First-principles data

We ran r2SCAN on Br bound to the Sc vacancy in Al3Sc (scandium trialuminide) in Pm-3m, no. 221 (Br adjacent to 12 Al) and found that its energy quantum of the softest of the three localised bromine vibrations with the host held fixed is 14 meV, its Br LVM energy (middle of 3 modes, fixed host) is 14 meV and its highest of the three localised-mode energies of bromine (frozen host) is 14 meV.